## GeTeSe glass (atomic ratio Ge:Te:Se = 22:64:14)
r2SCAN with HSE06's shift results
remark: a learned potential made the glass; this method failed a lab check: Tauc gap, between like materials
computed Tauc gap: 0.684 eV

## GeSbSe glass (atomic ratio Ge:Sb:Se = 47:19:34)
r2SCAN with HSE06's shift results
remark: a learned potential made the glass; this method failed a lab check: Tauc gap, between like materials
computed Tauc gap: 0.480 eV

## amorphous Ga50Hf50 oxide
r2SCAN with HSE06's shift results
remark: a learned potential made the glass
computed Tauc gap: 4.77 eV
refractive index at 633 nm: 1.972

## Al–Ge–Si–O glass (21.8 at.% Al, 10 at.% Ge, 5.2 at.% Si and 63 at.% O)
r2SCAN with HSE06's shift results
remark: a learned potential made the glass
computed Tauc gap: 4.77 eV
refractive index at 633 nm: 1.692

## GeAsSe glass (atomic ratio Ge:As:Se = 25:38:37)
r2SCAN with HSE06's shift results
remark: a learned potential made the glass; this method failed a lab check: Tauc gap, between like materials
computed Tauc gap: 1.29 eV

## Zr–La–Ti–O glass (22.9 at.% Zr, 8 at.% La, 3.8 at.% Ti and 65.3 at.% O)
r2SCAN with HSE06's shift results
remark: a learned potential made the glass
computed Tauc gap: 4.62 eV
refractive index at 633 nm: 2.142

## Y–Ta–O glass (17.4 at.% Y, 16.1 at.% Ta and 66.4 at.% O)
r2SCAN with HSE06's shift results
remark: a learned potential made the glass
computed Tauc gap: 4.89 eV
refractive index at 633 nm: 2.076

## Hf–Ba–Ti–O glass (18.8 at.% Hf, 10.3 at.% Ba, 7.7 at.% Ti and 63.2 at.% O)
r2SCAN with HSE06's shift results
remark: a learned potential made the glass
computed Tauc gap: 4.54 eV
refractive index at 633 nm: 2.000

## amorphous Zr72Sc22Al6 oxide
r2SCAN with HSE06's shift results
remark: a learned potential made the glass
computed Tauc gap: 5.04 eV
refractive index at 633 nm: 2.178

## Al–Ba–O glass (23.4 at.% Al, 20.8 at.% Ba and 55.8 at.% O)
r2SCAN with HSE06's shift results
remark: a learned potential made the glass
computed Tauc gap: 4.83 eV
refractive index at 633 nm: 1.752

## GeTeS glass (atomic ratio Ge:Te:S = 31:38:31)
r2SCAN with HSE06's shift results
remark: a learned potential made the glass; this method failed a lab check: Tauc gap, between like materials
computed Tauc gap: 0.853 eV

## GeAsTeSe glass (atomic ratio Ge:As:Te:Se = 46:17:24:13)
r2SCAN with HSE06's shift results
remark: a learned potential made the glass; this method failed a lab check: Tauc gap, between like materials
computed Tauc gap: 0.486 eV

## amorphous Hf92Ba8 oxide
r2SCAN with HSE06's shift results
remark: a learned potential made the glass
computed Tauc gap: 5.52 eV
refractive index at 633 nm: 2.056

## InAsSbS glass (atomic ratio In:As:Sb:S = 13:39:17:31)
r2SCAN with HSE06's shift results
remark: a learned potential made the glass; this method failed a lab check: Tauc gap, between like materials
computed Tauc gap: 0.681 eV

## SbTeSe glass (atomic ratio Sb:Te:Se = 46:21:33)
r2SCAN with HSE06's shift results
remark: a learned potential made the glass; this method failed a lab check: Tauc gap, between like materials
computed Tauc gap: 0.852 eV

## Al–Si–Ba–O glass (15.3 at.% Al, 13.8 at.% Si, 10.2 at.% Ba and 60.7 at.% O)
r2SCAN with HSE06's shift results
remark: a learned potential made the glass
computed Tauc gap: 6.07 eV
refractive index at 633 nm: 1.615

## Hf–Ba–Zr–O glass (20 at.% Hf, 13.2 at.% Ba, 4.5 at.% Zr and 62.3 at.% O)
r2SCAN with HSE06's shift results
remark: a learned potential made the glass
computed Tauc gap: 5.29 eV
refractive index at 633 nm: 1.960

## SiTeS glass (atomic ratio Si:Te:S = 11:57:32)
r2SCAN with HSE06's shift results
remark: a learned potential made the glass; this method failed a lab check: Tauc gap, between like materials
computed Tauc gap: 0.698 eV

## amorphous Ag22Ga20Se58
r2SCAN with HSE06's shift results
remark: a learned potential made the glass; this method failed a lab check: Tauc gap, between like materials
computed Tauc gap: 1.08 eV

## GeAsTeSe glass (atomic ratio Ge:As:Te:Se = 24:30:26:20)
r2SCAN with HSE06's shift results
remark: a learned potential made the glass; this method failed a lab check: Tauc gap, between like materials
computed Tauc gap: 0.824 eV

## GeSbTeSe glass (atomic ratio Ge:Sb:Te:Se = 29:26:18:27)
r2SCAN with HSE06's shift results
remark: a learned potential made the glass; this method failed a lab check: Tauc gap, between like materials
computed Tauc gap: 0.534 eV

## Nb–Si–Ti–O glass (17.6 at.% Nb, 10.6 at.% Si, 2.1 at.% Ti and 69.6 at.% O)
r2SCAN with HSE06's shift results
remark: a learned potential made the glass
computed Tauc gap: 4.38 eV
refractive index at 633 nm: 1.896

## Si–Zr–O–N glass (33 at.% Si, 2.5 at.% Zr, 51.6 at.% O and 12.9 at.% N)
r2SCAN with HSE06's shift results
remark: a learned potential made the glass
computed Tauc gap: 4.05 eV
refractive index at 633 nm: 1.641

## Hf–Al–Ta–O glass (18.6 at.% Hf, 13.3 at.% Al, 3.2 at.% Ta and 65 at.% O)
r2SCAN with HSE06's shift results
remark: a learned potential made the glass
computed Tauc gap: 5.20 eV
refractive index at 633 nm: 1.955

## Al–Hf–O–N glass (22.5 at.% Al, 16.9 at.% Hf, 46.7 at.% O and 13.9 at.% N)
r2SCAN with HSE06's shift results
remark: a learned potential made the glass
computed Tauc gap: 4.12 eV
refractive index at 633 nm: 2.013

## Si–Ba–O–N glass (26.6 at.% Si, 14.3 at.% Ba, 41.9 at.% O and 17.1 at.% N)
r2SCAN with HSE06's shift results
remark: a learned potential made the glass
computed Tauc gap: 4.98 eV
refractive index at 633 nm: 1.767

## Al–Ti–Hf–O glass (22.6 at.% Al, 8.5 at.% Ti, 5.9 at.% Hf and 62.9 at.% O)
r2SCAN with HSE06's shift results
remark: a learned potential made the glass
computed Tauc gap: 4.37 eV
refractive index at 633 nm: 1.942

## amorphous Ge31S50Se19
r2SCAN with HSE06's shift results
remark: a learned potential made the glass; this method failed a lab check: Tauc gap, between like materials
computed Tauc gap: 2.06 eV

## Y–Si–Lu–Hf–O glass (15.2 at.% Y, 8.2 at.% Si, 7.8 at.% Lu, 5.9 at.% Hf and 62.8 at.% O)
r2SCAN with HSE06's shift results
remark: a learned potential made the glass
computed Tauc gap: 5.54 eV
refractive index at 633 nm: 1.897

## La–Zr–Si–Y–O–N glass (16.1 at.% La, 10.6 at.% Zr, 9 at.% Si, 3.5 at.% Y, 45 at.% O and 15.8 at.% N)
r2SCAN with HSE06's shift results
remark: a learned potential made the glass
computed Tauc gap: 3.87 eV
refractive index at 633 nm: 2.150

## SbTe glass (atomic ratio Sb:Te = 27:73)
r2SCAN with HSE06's shift results
remark: a learned potential made the glass; this method failed a lab check: Tauc gap, between like materials
computed Tauc gap: 0.608 eV

## Al–Si–Hf–O–N glass (20 at.% Al, 11.5 at.% Si, 9.4 at.% Hf, 33.7 at.% O and 25.4 at.% N)
r2SCAN with HSE06's shift results
remark: a learned potential made the glass
computed Tauc gap: 4.41 eV
refractive index at 633 nm: 1.987